Ni₂FeGe₃ (010) surface (Pnma) by PBEsol → work function Φ 4.60 eV
Ru₃VSi₂ (100) surface (P4/nmm) by r2SCAN → work function Φ 4.68 eV